Computed values

Q: What does DFT-r2SCAN give for Ba7RhB6O18 (space group R-3)?
A: The Js is 0.025 T.